First-principles data

formula; symmetry; case; theory; remark; result
CuSiP2; I-42d; -; r²SCAN; -; V/N 17.7 Å³ per atom
SnPtS4; P3m1; -; PET-OMAD-S+D3(BJ) (machine-learned potential); doubtful: it relaxed to a cell whose proportions differ from the given one's by over 8%; lowest zone-center optical phonon frequency (negative if imaginary) 40.93 cm-1
Y3Ru2Zn4; C2/m; -; PET-OMat-S (machine-learned potential); -; bulk modulus 73 GPa
Sr3MnN3; P63/m; +1% biaxial strain in the (0001) plane; PBEsol; -; net magnetization 0.16 μ_B/atom
SrCa2Sn4; Immm; -; AM05; -; V/N 31.0 Å³ per atom
La4AsP2Se; P2/m; -; MACE-MPA-0 (machine-learned potential); -; V/N 28.4 Å³ per atom
Sc3Hf2ZrIr6; Cmmm; -; r²SCAN; -; "length of lattice vector a 4.424 Å; unit-cell parameter b 13.26 Å; c 6.999 Å; crystallographic density Dx 14.04 g cm⁻³; average nearest-neighbor distance 2.808 Å"
Ti6CrSb2; Amm2; -; PBEsol; -; "length of lattice vector a 3.377 Å; unit-cell parameter b 12.60 Å; c 7.255 Å; crystallographic density Dx 6.267 g cm⁻³; average nearest-neighbor distance 2.635 Å"
Sn2HfPbO6; R3; -; TM; doubtful: it includes the strain energy of another functional's geometry; heat of formation -1.82 eV/atom
TaCr4Al3; P4/mmm; -; MACE-MPA-0 (machine-learned potential); -; heat of formation -0.01 eV/atom
Mg2La2Sb2O; I4/mmm; -; MACE-MPA-0 (machine-learned potential); -; "elastic tensor component C44 20.58 GPa; polycrystalline Poisson's ratio ν (Hill average) 0.287; vL (polycrystal) 4.138 km/s; vt (polycrystal) 2.261 km/s; θD from the mean sound velocity 260.7 K"
PbTa7O9; P4/mmm; -; MACE-MPA-0 (machine-learned potential); -; V/N 13.2 Å³ per atom